When an O atom (bonded to 2 Ga and 1 Zn; 3.02 Å from the defect) at an O vacancy holding one H (charge +1; as H on metal; the missing O was bonded to 2 In and 2 Ga; nearest metals Ga at 1.8 Å, In at 2.1 Å, Ga at 2.3 Å, In at 2.5 Å and In at 3.6 Å) in amorphous InGaZnO4 (cooled at 270 K/ps) is calculated with LAK on r2SCAN geometries (remark: such values missed their lab check; a learned potential made the glass), the C_Q(¹⁷O) is 4.80 MHz.
We ran HSE06 on r2SCAN geometries on an O atom (bonded to 2 In and 1 Ga; 2.76 Å from the defect) at an O vacancy holding one H (charge +1; as H on metal; the missing O was bonded to 1 In and 2 Ga; nearest metals Ga at 1.7 Å, In at 2.2 Å, Ga at 2.4 Å, Ga at 2.7 Å and Ga at 3.5 Å) in amorphous In-Ga-O with In:Ga = 3:1 (remark: such values missed their lab check; a learned potential made the glass) and found that its C_Q(¹⁷O) is 4.95 MHz.